Computed values

compound & symmetry & case & method & remark & result \\
\hline
Mo3Al intermetallic & Pm-3n & Cd dissolved, chemical potentials bounded by the elemental phases or spontaneous vacancy formation, competing compounds not considered & optB86b-vdW on r²SCAN geometries & the same calculation in r2SCAN missed its lab check; this route is in doubt & equilibrium Ea for Mo-vacancy-assisted diffusion from the ground-state site, Mo-rich 6.75 eV; activation energy for Mo-vacancy-mediated diffusion at equilibrium under Al-rich conditions, referenced to the most stable site 5.23 eV \\
MoP (molybdenum monophosphide) & P-6m2 & Sc dissolved, chemical potentials bounded by the elemental phases or spontaneous vacancy formation, competing compounds not considered & optB86b-vdW on r²SCAN geometries & the same calculation in r2SCAN missed its lab check; this route is in doubt & equilibrium Ea for Mo-vacancy-assisted diffusion from the ground-state site, Mo-rich 6.11 eV; activation energy for Mo-vacancy-mediated diffusion at equilibrium under P-rich conditions, referenced to the most stable site 4.74 eV \\